DFT results

formula	symmetry	case	theory	remark	result
monoclinic gallium(III) oxide	-	substitutional Cd on the Ga site, octahedral Ga site, charge -1, no free-carrier scattering, 1e20 defects/cm³	HSE06 (partly with r²SCAN force constants) + T-matrix and Boltzmann transport	the same calculation in r2SCAN missed its lab check on dopants that give free carriers	mode-averaged phonon scattering rate at 1.5 THz due solely to defect-induced mass disorder 0.19 ns⁻¹; mode-averaged phonon scattering rate at 2 THz due solely to defect-induced mass disorder 0.82 ns⁻¹; mode-averaged phonon scattering rate at 3 THz due solely to defect-induced mass disorder 7.8 ns⁻¹; mode-averaged phonon scattering rate at 4 THz due solely to defect-induced mass disorder 24 ns⁻¹; mode-averaged phonon scattering rate at 6 THz due solely to defect-induced mass disorder 13 ns⁻¹
wurtzite zinc(II) oxide	P63mc	substitutional Rh on the Zn site, neutral, 3 unpaired electrons, 1e20 defects/cm³	PBEsol (partly with r²SCAN force constants) + T-matrix and Boltzmann transport	the same calculation in r2SCAN missed its lab check; leaves out scattering by the defect's spin or reorientation	mode-averaged phonon scattering rate at 1.5 THz due solely to defect-induced mass disorder 0.46 ns⁻¹; mode-averaged phonon scattering rate at 2 THz due solely to defect-induced mass disorder 2.3 ns⁻¹; mode-averaged phonon scattering rate at 3 THz due solely to defect-induced mass disorder 14 ns⁻¹; mode-averaged phonon scattering rate at 4 THz due solely to defect-induced mass disorder 10 ns⁻¹
zinc-blende InAs	F-43m	Mn on In's site, charge -1, 5 unpaired electrons, no free-carrier scattering, 1e20 defects/cm³	r²SCAN + T-matrix and Boltzmann transport	this method missed its lab check on dopants that give free carriers; leaves out scattering by the defect's spin or reorientation; the change in the bonds probably reaches beyond the atoms calculated; the host's gap nearly or wholly closes in this functional	mode-averaged phonon scattering rate at 0.5 THz due solely to defect-induced mass disorder 0.017 ns⁻¹; mode-averaged phonon scattering rate at 1 THz due solely to defect-induced mass disorder 0.40 ns⁻¹; mode-averaged phonon scattering rate at 1.5 THz due solely to defect-induced mass disorder 5.2 ns⁻¹; mode-averaged phonon scattering rate at 2 THz due solely to defect-induced mass disorder 20 ns⁻¹